DFT results

Formula, System, Functional, O-C separation at the saddle point for the dissociating bond [Å], TS imaginary mode frequency with a frozen slab (absolute value) [cm^-1], net Bader charge of the adsorbate at the transition state [e], ZPE difference between transition state and initial state [eV]
adsorbed CFCCHC(CF2)O → adsorbed CF2CCHCCF + adsorbed O on θ-CuAl2(101) with Al/Cu termination, -, rev-vdW-DF2, 1.71, 481, -3.97, -0.10
surface reaction HCOOH_ads → CHOH_ads + O_ads on Mo(321) with 10.8 × 10¹⁴ cm⁻² of preadsorbed F, in-plane cell area 1.11 nm², rev-vdW-DF2, 1.75, 170, -0.79, -0.05